DFT results

Compound, Space group, Method, Formation energy [eV/atom]
lithium pertechnetate (LiTcO4), F-43m, DFT (r2SCAN), -1.76